InNaK2As2 (Ibam) by r²SCAN+rVV10 -> shear modulus 15 GPa, Young's modulus 37 GPa